[r²SCAN] MnPd9Pt2 in P4/mmm: orbital-resolved DOS at E_F for Mn 3d (eV⁻¹ per Mn atom) = 0.17, orbital-resolved DOS at E_F for Pd 4d (eV⁻¹ per Pd atom) = 1.07, orbital-resolved DOS at E_F for Pt 5d (eV⁻¹ per Pt atom) = 1.41
[r²SCAN] Ni2AuSe3 in P-3m1: unscreened Drude plasma energy = 2.68 eV, minimum unscreened ħω_p over polarizations = 1.88 eV, lowest plasmon energy = 19.18 eV, plasmonic FOM (−Re ε/Im ε) at 633 nm = 0.12, solar absorptance of an opaque sample = 42 %, daylight transmittance of a 10 nm film = 21 %
[r²SCAN] MnPd2Zn in Pmmm: mean Mn Bader volume = 11.1 Å3, mean Pd Bader volume = 17.4 Å3, mean Zn Bader volume = 11.6 Å3
[r²SCAN] Eu2Pt2O7 pyrochlore: orbital-resolved DOS at E_F for Eu 5d (eV⁻¹ per Eu atom) = 0.014, orbital-resolved DOS at E_F for Eu 4f (eV⁻¹ per Eu atom) = 1.74, orbital-resolved DOS at E_F for Pt 5d (eV⁻¹ per Pt atom) = 0.26, orbital-resolved DOS at E_F for O 2p (eV⁻¹ per O atom) = 0.13
[r2SCAN+U] copper magnesium tantalum oxide CuMg2Ta2O8 in C2/c, no. 15: magnetic moment per atom = 0.1 Bohr magnetons per atom
[r²SCAN] calcium zirconium boride CaZrB4 in P6/mmm, no. 191: L* (CIELAB colour) = 69, a* (CIELAB colour) = -5, CIELAB yellow-blue coordinate b* = -3, CIELAB chroma C* = 6
[r2SCAN+U] TlW(PO4)2 in P-1, no. 2: spontaneous magnetization = 0.066 T
[r²SCAN] Pd8Ge2Si in C2/m, no. 12: reflectance at a wavelength of 450 nm = 50 %, reflectance at a wavelength of 550 nm = 55 %, reflectance at a wavelength of 633 nm = 58 %, reflectance at a wavelength of 650 nm = 57 %
[r²SCAN] La2NiAu3Sn4 intermetallic in P-4m2, no. 115: mean Bader effective charge Q_B of La = 1.60 e, mean Bader effective charge Q_B of Ni = -0.44 e, mean Bader effective charge Q_B of Au = -1.16 e, mean Bader effective charge Q_B of Sn = 0.18 e
[r²SCAN] La2Ni4GaSb3 in P-4m2: interband part of Im ε(ω) at a photon energy of 3 eV = 10, interband part of Im ε(ω) at a photon energy of 5 eV = 8.3
[r²SCAN] Y3NbRu4 in P4/mmm: ρλ figure of merit along the worst transport axis = 21.9 ×10⁻¹⁶ Ω m²
[HSE06] RbPHS3 in C2/m: computed band gap = 3.4 eV
[r²SCAN] CaCuScSeS2 in Cmcm, no. 63: ΔH_f = -1.7 eV atom⁻¹
[r2SCAN+rVV10] Ba2NiRhBi4 intermetallic in Amm2, no. 38: plasma energy = 3.02 eV, rms band velocity at the Fermi level = 5.21 ×10⁵ m/s, ρλ = 30.1 ×10⁻¹⁶ Ω m², minimum plasma frequency = 2.26 eV, largest principal plasma frequency = 3.86 eV, ρ × λ (best axis) = 19.4 ×10⁻¹⁶ Ω m²
[r2SCAN+rVV10] sodium thallium bromide NaTlBr3 in C2/c, no. 15: ΔH_f = -1.1 eV atom⁻¹
[r2SCAN+U] Cu3FeO6 in Cmmm: ΔH_f = -0.9 eV atom⁻¹